DFT results

CdHg2ZnTe4 (R3m), neutral Te vacancy (next to 4 Hg), 32-atom cell
functional: HSE06
calculated widest gap near the Fermi level: 1.323 eV
calculated gap between filled and empty levels: 1.323 eV

Ca2NbN3 (C2/c), (110) surface, 10.8 Å film
functional: vdW-DF3-opt2
remark: doubtful: it includes the strain energy of another functional's geometry
surface energy: 1.39 J/m²

Ge$_{2}$Pt$_{2}$Sm (P4/nmm)
functional: PET-OMat-S (machine-learned potential)
volume: 19.1 Å³ per atom

MgPt$_{2}$Y (110) (P4/mmm), d$_{slab}$ = 9.8 Å
functional: HSE06
density of states within about 0.2 eV of the Fermi level: 0.298 states/eV per atom